ordered Ta0.5Nb0.5B2 in Cmmm by HSE06 hybrid DFT (remark: doubtful: it includes the strain energy of another functional's geometry) -> energy relative to the P6/mmm order -0.563 meV/atom
YSiGe in P-6m2, P-6m2 order with 33% unlike pairs by DFT (PBEsol) -> energy relative to the P6/mmm order -0.779 meV/atom